Q: What does HLE16 give for ordered Zr₀.₇₅Ti₀.₂₅O₂ (space group I4̄2m, No. 121)?
A: The calculated widest band gap in the vicinity of the Fermi level is 3.148 eV and the calculated occupied-unoccupied gap is 3.148 eV.

Task: estimate the r²SCAN result for lead on the titanium site (Pb_Ti) in L12 titanium trialuminide (space group Pm3̄m, No. 221) (x_Pb = 12.5%).
Answer: electronic DOS in a window of about ±0.4 eV centered on the Fermi energy 0.523 states/eV per atom

Task: estimate the r²SCAN result for the (010) surface of Ag₂TlAsS₄ (space group I222, No. 23) (10.2 Å thick film).
Answer: VBM depth below vacuum 5.41 eV

Task: estimate the HISS result for a neutral Pb-on-Cd antisite in SrPbCdO2Cl2 (space group Cm) (28-atom cell).
Answer: calculated widest band gap in the vicinity of the Fermi level 3.944 eV and calculated occupied-unoccupied gap 3.944 eV

Q: What does GGA-PBEsol give for germanium on the aluminum site (Ge_Al) (9-fold site) in Ti₆Rh₇Al₁₆ (space group Fm3̄m, No. 225) (1-in-16 replacement)?
A: The electronic DOS in a window of about ±0.4 eV centered on the Fermi energy is 0.506 states/eV per atom.

Task: estimate the optB88-vdW result for Ta₂W₂Se₇Te (space group Pm, No. 6).
Answer: electronic DOS in a window of about ±0.4 eV centered on the Fermi energy 0.475 states/eV per atom

Task: estimate the r²SCAN result for a neutral tellurium vacancy (V_Te) in a sheet of HfZrS₂Te₂ (36-atom supercell, referenced to the pure elements).
Answer: formation energy 2.32 eV

Task: estimate the LDA result for the (100) surface of VAu3 (space group P4/nmm) (9.3 Å film) (remark: doubtful: it includes the strain energy of another functional's geometry).
Answer: E_surf 1.79 J/m2

Task: estimate the HSE06+D3(BJ) result for a 2D form of HfTe (space group P4/nmm, No. 129) (N = 2 layers).
Answer: electronic DOS in a window of about ±0.2 eV centered on the Fermi energy 0.581 states/eV per atom

Q: What does r2SCAN+SOC give for the (100) surface of Rb₂RuCl₄Br₂ (space group I4/mmm, No. 139) (3.6 Å thick film)?
A: The VBM depth below vacuum is 6.00 eV.

Q: What does MACE-MPA-0 (machine-learned potential) give for the (010) surface of CuGaSTe (space group Cc, No. 9) (12.0 Å thick film)?
A: The E_surf is 0.27 J/m2.

Q: What does r²SCAN give for a neutral W-on-Se antisite (site 2 of 3) in WSn3S5Se3 (space group Cm) (24-atom cell)?
A: The electronic DOS in a window of about ±0.4 eV centered on the Fermi energy is 0.457 states/eV per atom.

Q: What does GGA-PBEsol give for HgZn₂S₂Se (space group R3m, No. 160)?
A: The Voigt–Reuss–Hill shear modulus is 23.59 GPa, the Hill-averaged Young's modulus is 63.11 GPa, the elastic modulus C11 is 91.86 GPa, the elastic modulus C12 is 47.31 GPa, the elastic modulus C13 is 45.05 GPa and the elastic modulus C33 is 130.1 GPa.

Task: estimate the HSE result for titanium on the manganese site (Ti_Mn) (site 2 of 3) in VMn₃Se₆ (space group R3, No. 146) (1-in-9 replacement) (remark: not the ground state).
Answer: M_tot per cell 39.03 μB and maximum local spin moment 4.170 μB

Q: What does MACE-MPA-0 (machine-learned potential) give for CaYSeS (space group R3m, No. 160)?
A: The bulk modulus B is 66 GPa.

Q: What does r2SCAN+rVV10 give for CoAgCu4 (space group P4mm)?
A: The cell volume per atom is 12.2 Å3/atom.

Task: estimate the GGA-PBEsol result for a neutral Ir vacancy (8-fold site) in Ir6CoGa5 (space group Immm) (24-atom cell, from the pure elements).
Answer: formation energy 0.43 eV

Q: What does HSE give for cerium on the titanium site (Ce_Ti) in rutile (titanium dioxide) (1-in-8 replacement) (remark: doubtful: the cell isn't fully relaxed)?
A: The energy of substitution is -0.18 eV.

Q: What does optB88-vdW give for Ge substituting for Al (4-fold site) in La2Ag4ZnAl3 (space group C222) (1 in 9) (remark: doubtful: it includes the strain energy of another functional's geometry)?
A: The energy of substitution is -0.06 eV.

Task: estimate the HSE12s result for a thin (101)-oriented layer of Mg₅Zr₄ (~8 Å thick ({103} of the parent tetragonal lattice), outermost Mg replaced by Zn).
Answer: workfunction 3.67 eV

Q: What does r2SCAN+rVV10 give for a sheet of Zr2Sn2S7Se (space group Pm) (1 layer)?
A: The directional harmonic mean hole mass ⟨1/mh*⟩⁻¹ is 0.401 m_0.

Task: estimate the r²SCAN result for a neutral silicon vacancy (V_Si) in UOs₂Si₂ (space group C2/m, No. 12) (30-atom supercell, referenced to the pure elements) (remark: doubtful: it includes the strain energy of another functional's geometry).
Answer: formation energy 4.83 eV

Task: estimate the r2SCAN+D3(BJ)-ATM result for the (010) surface of In₂Al₃P₃As₂ (space group Imm2, No. 44) (8.1 Å thick film).
Answer: calculated electronic band gap 1.22 eV

Task: estimate the r2SCAN+rVV10 result for oxygen on the fluorine site (O_F) (next to 6 F and 3 La) in LaF₃ (lanthanum fluoride) (space group P3̄c1, No. 165) (1-in-54 replacement).
Answer: calculated widest band gap in the vicinity of the Fermi level 4.287 eV and calculated occupied-unoccupied gap 2.042 eV
As measured, undoped LaF3 (P-3c1) has a band gap of 10.0 eV (approximate value).